Simulation summary

When HgZnS$_{2}$ in P3m1 is calculated with PBE+D3(BJ) (remark: without LO-TO splitting), the highest Γ-point phonon frequency is 330 cm^-1.

We ran LDA on Ni$_{3}$Al$_{4}$ in C2/m (uniaxially strained by +1% along [010]) and found that its D(E) averaged from about 0.2 eV below to about 0.2 eV above E$_{F}$ is 0.495 states/eV per atom, its E$_{strain}$ is 0.472 meV per atom and its axial stress under uniaxial loading (tensile positive) is 1.217 GPa.